Computed values

HSE06 (partly with r2SCAN force constants) + T-matrix and Boltzmann transport predicts that Ge on C's site in 4H-SiC (space group P63mc) (4H polytype, hexagonal (h) C site, charge +2, 2 unpaired electrons, no free-carrier scattering, 1e20 defects/cm³, averaged over directions) (remark: the same calculation in r2SCAN missed its lab check on dopants that give free carriers; the defect's scattering is probably a little low; leaves out scattering by the defect's spin or reorientation; rough, as its electronic state depends on the k-points; the force constants are rough) has a lattice thermal conductivity at 300 K with a boundary scattering length of 20 nm of 21.9 W m⁻¹ K⁻¹, a lattice thermal conductivity at 300 K with a boundary scattering length of 100 nm of 39.4 W m⁻¹ K⁻¹ and a lattice thermal conductivity at 300 K with a boundary scattering length of 1000 nm of 51.8 W m⁻¹ K⁻¹.
a mean-field microkinetic model on r2SCAN+rVV10//rev-vdW-DF2 (worse than guessing on published processes) predicts that thermal ALD of Ir on Ir(111) from Ir(acac)(CO)2, then N2O (doses: 10 Pa for 2 s then 100 Pa for 10 s, with 5 s purges, acac: acetylacetonate) (remark: this model missed its lab check; the model has no sink for the precursor's carbon, so any that stays limits growth; no growth of Ir, with solid C favoured; that may be false, as this functional puts deposition too far uphill; not yet steady) has a net number of Ir atoms deposited per unit area per cycle at 100 °C of 0.00 atoms/nm².
rev-vdW-DF2 gives the surface reaction Al(CH3CH(CH2)CH3)2F(ads) → Al(CH3CH(CH2)CH3)2(ads) + F(ads) on Al3Ta(110) with Al termination a d(Al–F) at the transition state for the bond being cleaved of 2.52 Å, a transition-state imaginary-mode wavenumber with immobile slab atoms, sign dropped of 58 cm⁻¹, a q_ads(TS), net Bader charge of -0.94 e and a ΔE_ZPE‡ for the forward reaction of -0.03 eV.
ωB97M-V/SMD//B3LYP-D4 gives the third intermediate in the aqueous cleavage of the Si-O bond of SiF3-OSi(OH)F2 (a cluster model of SiO2) by F⁻ (3 further explicit waters, etchant at 1 mol/L, associative path; at this point: adduct) a Wiberg index of the scissile Si–O bond to the leaving group of 0.20, an IAO-derived charge of the silicon center of 2.00 e and a net atomic charge of the leaving O from IAO population analysis of -0.89 e.